First-principles data

PBE+D3(BJ) predicts that Mo2S2SeTe in #156 (uniaxial strain ∥ [0001]: -2%) has a strain energy of 2.058 meV atom⁻¹ and a uniaxial normal stress (compression negative) of -1.605 GPa.
PBEsol predicts that YCo3 in R-3m (-2.4% biaxial strain in the (0001) plane, other dimensions held) (remark: doubtful) has a strain energy of 17.17 meV atom⁻¹.
PET-OMat-S (machine-learned potential) predicts that an atomically thin sheet of Ga4Te2SeS (uniaxial strain εxx = +2%, x ∥ shortest lattice vector) has a strain energy of 2.455 meV atom⁻¹ and a σ2D (uniaxial, tensile positive) of 1.157 N/m.
r2SCAN predicts that ScGaO3 in #155 (ε_biax = +1.2% in the (0001) plane) has a strain energy of 3.822 meV atom⁻¹ and a direction-averaged in-plane stress σip (positive for tension) of 4.731 GPa.
MACE-MPA-0 (machine-learned potential) gives Cu6PtGa in P4/mmm (-1% biaxial strain in the (110) plane) a strain energy of 1.689 meV atom⁻¹ and a direction-averaged in-plane stress σip (positive for tension) of -2.128 GPa.
PBE gives alpha-quartz SiO2 in #154 (ε_biax = +1.6% in the (0001) plane) a strain energy of 1.203 meV atom⁻¹ and a direction-averaged in-plane stress σip (positive for tension) of 1.236 GPa.
Stillinger-Weber (force field) gives 10H-ZnS (uniaxial strain ∥ [11-20]: +1.5%) a strain energy of 0.816 meV atom⁻¹ and a uniaxial normal stress (compression negative) of 0.898 GPa.
SevenNet-l3i5 (machine-learned potential) predicts that NbVW2 in #10 (uniaxial strain ∥ [010]: -1.2%) has a strain energy of 0.911 meV atom⁻¹ and a uniaxial normal stress (compression negative) of -1.503 GPa.
LDA predicts that S in Pbam (+1% uniaxial strain along [001]) (remark: doubtful) has a strain energy of 1.634 meV atom⁻¹.
LDA gives CuPt-ordered InAlP2 in #160 (uniaxial strain ∥ [11-20]: +0.75%) (remark: doubtful: it includes the strain energy of another functional's geometry) a strain energy of 2.357 meV atom⁻¹.
PBE gives In4Te2SeS in #8 (ε_biax = -0.75% in the (100) plane) a strain energy of 0.544 meV atom⁻¹ and a direction-averaged in-plane stress σip (positive for tension) of -0.365 GPa.
PBEsol predicts that HfZrN2F2 in #115 (uniaxial strain ∥ [110]: +3%) has a strain energy of 12.39 meV atom⁻¹ and a uniaxial normal stress (compression negative) of 12.13 GPa.
GFN1-xTB (tight binding) predicts that Sn4Ge9Si3 in P3m1 (+3% uniaxial strain along [0001]) has a strain energy of 6.341 meV atom⁻¹ and a uniaxial normal stress (compression negative) of 2.351 GPa.
PET-MAD-S 1.6 (machine-learned potential) gives HfWO5 in #6 (strained +1.2% in shear between [010] and [001]) a strain energy of -0.510 meV atom⁻¹ and a σ_shear of 0.455 GPa.
PET-OMat-S (machine-learned potential) gives Ti2NbN3 in I4/mmm (+1.5% biaxial strain in the (001) plane) a strain energy of 8.078 meV atom⁻¹ and a direction-averaged in-plane stress σip (positive for tension) of 8.233 GPa.
GFN1-xTB (tight binding) gives B1 InAs (uniaxial strain ∥ [110]: -1.6%) a strain energy of -0.374 meV atom⁻¹ and a uniaxial normal stress (compression negative) of 0.187 GPa.
SevenNet-l3i5 (machine-learned potential) gives Na2TaNbO6 in #146 (+2% biaxial strain in (0001), no Poisson relaxation) a strain energy of 9.480 meV atom⁻¹ and a direction-averaged in-plane stress σip (positive for tension) of 5.479 GPa.
PET-OMat-S (machine-learned potential) gives InGaAlP3 in P3m1 (+3% biaxial strain in the (0001) plane, other dimensions held) a strain energy of 20.46 meV atom⁻¹ and a direction-averaged in-plane stress σip (positive for tension) of 4.522 GPa.
r²SCAN+D4 gives LaGaO3 in #74 (ε_biax = -0.75% in the (010) plane) a strain energy of 1.392 meV atom⁻¹ and a direction-averaged in-plane stress σip (positive for tension) of -2.569 GPa.
SevenNet-0 (machine-learned potential) gives β′-NbRu (uniaxial strain ∥ [110]: -1%) a strain energy of 0.253 meV atom⁻¹ and a uniaxial normal stress (compression negative) of -0.522 GPa.
PBEsol predicts that an atomically thin sheet of PtSSe (biaxial in-plane strain ε = +2%) has a strain energy of 9.728 meV atom⁻¹ and a mean in-plane 2D stress (positive = tensile) of 1.989 N/m.
MACE-MPA-0 (machine-learned potential) predicts that Cr3Si in #225 (ε_biax = +2% in the (110) plane) has a strain energy of 7.429 meV atom⁻¹ and a direction-averaged in-plane stress σip (positive for tension) of 5.025 GPa.
PBE gives RuNiGeSi in #4 (uniaxial strain ∥ [010]: -0.5%) a strain energy of 0.165 meV atom⁻¹ and a uniaxial normal stress (compression negative) of -0.867 GPa.
PBEsol gives HfTi3O8 in #6 (ε_biax = -2% in the (001) plane) a strain energy of 1.883 meV atom⁻¹ and a direction-averaged in-plane stress σip (positive for tension) of -0.695 GPa.